According to r2SCAN on r2SCAN+rVV10 geometries, a Cl atom (bonded to Hf, and to Ru of the surface; one of 3 alike) of intact adsorbed HfCl4 on bare Ru(0001) surface (coverage 0.99 per nm²) has a ground-state QTAIM charge of Cl of -0.59 e, a final-state partial charge on Cl from Bader analysis, including the charge of the core hole of -0.03 e, an extra electrons in the adsorbate's Bader volumes with the core hole relative to the ground state (overestimate of charge transfer) of 0.58 and a max–min spread in initial-state Cl 2p3/2 chemical shifts among like atoms of 0.21 eV. At the r2SCAN on r2SCAN+rVV10 geometries level, a Cl atom (bonded to Si) of intact adsorbed SiH2Cl2 on amorphous Si$_3$N$_4$ slab terminated by NH$_2$ (4.3 nm⁻²) and NH (4.3 nm⁻²) (coverage 0.86 per nm²) (remark: one small patch, and a learned potential made the glass; the surface is metastable, as it has a lower form) shows a ground-state QTAIM charge of Cl of -0.76 e, a final-state partial charge on Cl from Bader analysis, including the charge of the core hole of 0.01 e and an extra electrons in the adsorbate's Bader volumes with the core hole relative to the ground state (overestimate of charge transfer) of 0.13. At the r2SCAN on r2SCAN+rVV10 geometries level, a Cl atom (bonded to Ta; Cl-Ta 2.25 Å) of intact adsorbed TaCl5 on amorphous SiO$_2$ with 4.1 Si-CH$_3$ groups/nm² (coverage 0.69 per nm²) (remark: one small patch, and a learned potential made the glass) shows a ground-state QTAIM charge of Cl of -0.46 e, a final-state partial charge on Cl from Bader analysis, including the charge of the core hole of 0.14 e and an extra electrons in the adsorbate's Bader volumes with the core hole relative to the ground state (overestimate of charge transfer) of 0.10. At the r²SCAN level, the Cl-Cl pair (Cl$_{O}$–Cl$_{O}$) in alpha-Al$_2$O$_3$ (R-3c, #167) (charge +2, atom: Cl with 3 Al at 2.11 to 2.29 Å, 1 Cl at 2.65 Å and 4 O at 2.67 to 2.72 Å, part of the defect) shows a Cl Bader charge q (ground state) of -0.86 e. According to r2SCAN on r2SCAN+rVV10 geometries, a Cl atom (in Cl3Si; bonded to Si; one of 3 alike) of reacted SiCl4 (split into Cl3Si (on O) and Cl (on Ga)) on non-crystalline InGaZnO$_4$ carrying 6.9 OH per nm² of surface (coverage 0.86 per nm²) (remark: one small patch, and a learned potential made the glass; the surface is metastable, as it has a lower form; other products may be lower) has a ground-state QTAIM charge of Cl of -0.74 e, a final-state partial charge on Cl from Bader analysis, including the charge of the core hole of 0.01 e, an extra electrons in the adsorbate's Bader volumes with the core hole relative to the ground state (overestimate of charge transfer) of 0.15 and a max–min spread in initial-state Cl 2p3/2 chemical shifts among like atoms of 0.21 eV. According to r2SCAN on r2SCAN+rVV10 geometries, a Cl atom (bonded to Si of the surface) of the adsorbed product of the step Si-H* + MoCl5 → Si-Cl* + MoHCl4 on dimerized Si(100) (2×1) with a monolayer of H, one on each dimer atom (coverage 0.85 per nm²) (remark: the product may have lower forms) has a ground-state QTAIM charge of Cl of -0.77 e, a final-state partial charge on Cl from Bader analysis, including the charge of the core hole of -0.02 e and an extra electrons in the adsorbate's Bader volumes with the core hole relative to the ground state (overestimate of charge transfer) of 0.26. At the r2SCAN on r2SCAN+rVV10 geometries level, a Cl atom (bonded to Si, and to Si of the surface) of intact adsorbed SiCl4 on bare, unpassivated NiSi(010) (space group No. 62, Pnma setting, b shortest) (coverage 0.89 per nm²) (remark: the thin slab distorts; the surface is metastable, as it has a lower form; at best metastable, as a reacted form is lower) shows a ground-state QTAIM charge of Cl of -0.73 e, a final-state partial charge on Cl from Bader analysis, including the charge of the core hole of -0.11 e and an extra electrons in the adsorbate's Bader volumes with the core hole relative to the ground state (overestimate of charge transfer) of 0.54.